Simulation summary

SiO₂ in the CHA framework with CF₂ at 12 bridging sites
functional: PBE-D4
static dielectric constant: 3.33
host–guest binding energy for H₂O: 19.8 kJ mol⁻¹
density ρ: 1.93 g/cc

Mg ZIF with CN at position 2 and H at 4 and 5
functional: PBE-D3
static dielectric constant: 2.72
density ρ: 0.809 g/cc
LCD: 10.3 Å

zinc zeolitic imidazolate framework with chlorine in the 2-position and fluorine in the 4,5-positions
functional: PBE perturbation theory with r2SCAN-D4 force constants
static dielectric constant: 2.13

ZSM-22-type SiGeO₄ (TON) with 0 CF₂ linkages
functional: PBE perturbation theory for the electronic part and Born charges, with r2SCAN-D4 force constants
static dielectric constant: 3.99